DFT (r2SCAN) gives La₂IrO₆ (P2₁/c, No. 14) (remark: the magnetic order is undecided) a highest magnetic moment on any atom of 0.92 μ_B, a saturation magnetic polarisation Js of 0.24 T, a magnitude of the spin polarization at the Fermi level of 75 % and an energy gain of the FM state over the most stable alternative spin configuration of 2 meV per magnetic atom.

DFT (r2SCAN) predicts that CuCo(CO₃)₂ (P1̄, No. 2) has a highest magnetic moment on any atom of 2.53 μ_B and a saturation magnetic polarisation Js of 0.25 T.